Calculated properties

a single W adatom on Cu(111) under 1.5% of biaxial compression; r²SCAN+rVV10; distance to the nearest Cu atom (at its lowest site) 2.46 Å; height above the clean surface's outermost atom (at its lowest site) 1.97 Å; Bader charge (at its lowest site) 0.28 e; magnitude of its Hirshfeld spin moment (at its lowest site) 3.77 μB